DFT results

| Crystal | Space group | System | Method | Remark | Defect formation energy [eV] |
|---|---|---|---|---|---|
| HfSc₆MgN₈ | C2/m, No. 12 | neutral N-site vacancy (next to 2 Hf and 4 Sc), 48-atom cell, from the pure elements | HSE06 hybrid DFT | doubtful: it includes the strain energy of another functional's geometry | 3.93 |
| Au₂Ba₃Ge₄ | C2/m, No. 12 | neutral Ge antisite on the Au site, 27-atom cell, from the pure elements | r2SCAN meta-GGA | - | 0.53 |
| RhNi | I41/amd | neutral H interstitial, 36-atom cell, Rh-rich | MACE-MPA-0 (machine-learned potential) | - | 0.01 |
| Hf2Ti2SSe7 | P3m1 | neutral S-on-Se antisite (site 5 of 7), 36-atom cell, from the pure elements | rVV10 | - | -0.65 |